Simulation summary

Within r²SCAN, Ca2PtAg [P21/m] is found to have a states at the Fermi level per eV per atom of its element (Ca 3d) of 0.27, a states at the Fermi level per eV per atom of its element (Pt 5d) of 0.10 and a states at the Fermi level per eV per atom of its element (Ag 4d) of 0.021.

Within r2SCAN+rVV10 shifted to the HSE06 gap, TlAgReCl₆ [P-31c] is found to have a refractive index at 589 nm (across c) of 2.14 and a refractive index at 589 nm (along c) of 2.08.

Within r2SCAN+rVV10, Cs₃Ac₃PaS₈ [R-3m] is found to have an energy above hull of 35 meV/atom, a cohesive energy of 5.15 eV/atom, a density of 4.84 g/cm³ and a formation energy with spin-orbit coupling of -2.123 eV/atom.

Within r²SCAN, Zr₆NbZn [Fmmm] is found to have a resistivity times mean free path along worst axis of 17.1 ×10⁻¹⁶ Ω m².